At the PET-OMat-S (machine-learned potential) level, orthorhombic CuSn5 (Cmmm) shows a Voigt–Reuss–Hill shear modulus of 7.64 GPa, an aggregate Young's modulus Y (VRH) of 21.83 GPa, a polycrystalline Poisson's ratio ν (Hill average) of 0.429, a polycrystalline longitudinal sound velocity of 2.906 km/s, a transverse sound velocity v_t of the polycrystalline aggregate of 1.027 km/s and a Debye temperature Θ_D from the average sound velocity of 118.7 K.